Simulation summary

compound & symmetry & system & method & remark & result & expt. \\
\hline
tetragonal ScBa₂O₄ & I4/mmm & - & TM & - & density of states within about 0.2 eV of the Fermi level 1.171 states/eV per atom & - \\
tetragonal PdRhLaSbAs & P4/nmm & biaxially strained by -4.5% in the (001) plane, cell otherwise fixed & OFR2 & doubtful & density of states within about 0.2 eV of the Fermi level 0.376 states/eV per atom & - \\
NaCl-type ZnSe & - & - & r2SCAN & - & density of states within about 0.2 eV of the Fermi level 0.274 states/eV per atom; mean Fermi velocity 4.169 10⁵ m/s & - \\
rhombohedral GeIrF₆ & R-3 & - & LDA & - & density of states within about 0.2 eV of the Fermi level 0.367 states/eV per atom & - \\
tetragonal CuRu₄Mo & I422 & - & PBEsol & - & density of states within about 0.2 eV of the Fermi level 1.261 states/eV per atom & - \\
tetragonal BiNiAuSrSb & P4/nmm & - & r2SCAN & - & density of states within about 0.2 eV of the Fermi level 0.367 states/eV per atom & - \\
tetragonal Ni₅Co₄ & I4/mmm & - & PBEsol & - & density of states within about 0.2 eV of the Fermi level 0.996 states/eV per atom; spin polarisation near the Fermi level -68.48 %; largest spin moment on one atom 1.628 μB & - \\
tetragonal Zr₂Si & I4/mcm & uniaxially strained by -1.2% along [110] & rVV10 & - & density of states within about 0.2 eV of the Fermi level 0.547 states/eV per atom & - \\
rhombohedral MnCrF₆ & R-3 & - & r²SCAN+rVV10 & - & density of states within about 0.2 eV of the Fermi level 0.521 states/eV per atom; spin polarisation near the Fermi level 100 %; largest spin moment on one atom 3.481 μB & - \\
CaAu4Pt2 & I4/mmm & - & r2SCAN & - & density of states within about 0.2 eV of the Fermi level 0.385 states/eV per atom & - \\
trigonal Ti₂TaSiC₄ & P3m1 & - & LDA & - & density of states within about 0.2 eV of the Fermi level 0.300 states/eV per atom & - \\
tetragonal CdCoRuV & P4mm & - & HSE06 & - & density of states within about 0.2 eV of the Fermi level 0.189 states/eV per atom & - \\
NpAl3 & Pm-3m & +3% uniaxial strain along [110] & PBEsol & not the ground state & density of states within about 0.2 eV of the Fermi level 1.891 states/eV per atom; mean Fermi velocity 1.242 10⁵ m/s; spin polarisation near the Fermi level 71.92 %; largest spin moment on one atom 3.328 μB; energy relative to the unstrained cell 7.327 meV/atom; uniaxial stress, positive in tension 3.888 GPa & unstrained NpAl3 (AuCu3 type, Pm-3m): ordered moment 1.2 μB (for Np, neutron diffraction or Mössbauer) \\
trigonal ZnSbAs & P3m1 & - & LDA & - & density of states within about 0.2 eV of the Fermi level 0.372 states/eV per atom; mean Fermi velocity 9.463 10⁵ m/s & - \\
tetragonal Ga₅CoU & P4/mmm & - & TM & - & density of states within about 0.2 eV of the Fermi level 0.527 states/eV per atom & - \\
tetragonal ZnRu₅Hf₄ & P4/mmm & at 10 gigapascals & PBEsol & - & density of states within about 0.2 eV of the Fermi level 0.344 states/eV per atom & - \\
orthorhombic SnZrTe₄ & Imm2 & - & r²SCAN+rVV10 & - & density of states within about 0.2 eV of the Fermi level 0.300 states/eV per atom & - \\
hexagonal WN & P-6m2 & uniaxially strained by +3% along [0001] & r2SCAN & - & density of states within about 0.2 eV of the Fermi level 0.517 states/eV per atom; mean Fermi velocity 7.216 10⁵ m/s; energy relative to the unstrained cell 12.98 meV/atom; uniaxial stress, positive in tension 15.37 GPa & - \\
monoclinic AlSc₄SeS₂ & P2/m & - & vdW-DF2 & - & density of states within about 0.2 eV of the Fermi level 0.494 states/eV per atom & - \\
Sc4WMn5 & P4/mmm & - & rev-vdW-DF2 & - & density of states within about 0.2 eV of the Fermi level 1.180 states/eV per atom; spin polarisation near the Fermi level -45.19 %; largest spin moment on one atom 1.999 μB & - \\
trigonal Sn₃S₂Se₂Te₂ & P3m1 & - & r2SCAN & - & density of states within about 0.2 eV of the Fermi level 0.210 states/eV per atom & - \\
monoclinic PtHfTe₄ & C2/m & - & LDA & - & density of states within about 0.2 eV of the Fermi level 0.397 states/eV per atom & - \\
monoclinic ordered Sr₀.₅Ca₀.₅PdSn₂Si & C2 & cell parameters taken from SrCaPd₂Ga₄Si₂ & HSE06 & - & density of states within about 0.2 eV of the Fermi level 0.317 states/eV per atom & - \\
orthorhombic Al₅Ni₂RhCo₂ & Amm2 & biaxial ε∥ = +0.5%, (010) plane & PBEsol & - & density of states within about 0.2 eV of the Fermi level 0.535 states/eV per atom; energy relative to the unstrained cell 0.735 meV/atom; mean in-plane stress, positive in tension 1.887 GPa & - \\
V5Ru2Fe & I4/mmm & -1% uniaxial strain along [001] & mBEEF & - & density of states within about 0.2 eV of the Fermi level 0.719 states/eV per atom & - \\
monoclinic MoTaCr₂C₄ & P2/m & - & r²SCAN+rVV10 & - & density of states within about 0.2 eV of the Fermi level 0.423 states/eV per atom; spin polarisation near the Fermi level 20.78 %; largest spin moment on one atom 2.266 μB & - \\
cubic Ag₇Ir & Fm-3m & at 3 gigapascals & HLE17 & - & density of states within about 0.2 eV of the Fermi level 0.292 states/eV per atom & - \\
cubic PdMn₂Cr & Fm-3m & - & TASK & - & density of states within about 0.2 eV of the Fermi level 0.430 states/eV per atom; mean Fermi velocity 4.392 10⁵ m/s; spin polarisation near the Fermi level -17.11 %; largest spin moment on one atom 4.011 μB & - \\
tetragonal Sn₂IrRhBa & I-4m2 & biaxial ε∥ = -1.2%, (100) plane & LDA & - & density of states within about 0.2 eV of the Fermi level 0.461 states/eV per atom & - \\
tetragonal Al₂Zr₂Sc₄SiC & I4/mmm & -3.6% [100] uniaxial strain, lateral dimensions fixed & PBEsol & - & density of states within about 0.2 eV of the Fermi level 0.464 states/eV per atom; energy relative to the unstrained cell 14.51 meV/atom; uniaxial stress, positive in tension -6.454 GPa & - \\
Yb3InC & Pm-3m & - & WC & - & density of states within about 0.2 eV of the Fermi level 2.815 states/eV per atom & - \\
L21 AlCu₂Ti & - & biaxial ε∥ = -1.2%, (111) plane & HSE06 & - & density of states within about 0.2 eV of the Fermi level 0.311 states/eV per atom; mean Fermi velocity 6.936 10⁵ m/s & - \\